Simulation summary

formula, system, theory, remark, increase in resistance-area product over the clean boundary [fΩ m²], ASR (area-specific resistance) [fΩ m²], mean probability of electron backscattering at the interface [%], G/A (Landauer) [×10¹⁵ S/m²]
copper at the Σ3 (111) coherent twin boundary with a [1-10] tilt axis in fcc rhodium, "Rh-site substitution, solute areal density 3.2 nm⁻²", r2SCAN + Landauer transport, this method missed its lab check on pure metals' clean boundaries; may not be converged, 0.136, 0.210, 31.7, 1.512